DFT results

With PBEsol ΔSCF on r2SCAN+rVV10 geometries, we obtain for a surface Hf atom (bonded to 6 O, and to F of the adsorbate; 1.1 Å below the adsorbate-free surface's top heavy atom; one of 3 alike) beside reacted TaF5 (split into F4Ta (on Hf and O) and F (on Hf)) on bare monoclinic HfO2(-111) (coverage 0.76 per nm²) (remark: its lab check passed, but had no case like this; other products may be lower; less sure for a transition metal in a compound) a Hf 4f7/2 CLS relative to the substrate component of 0.06 eV.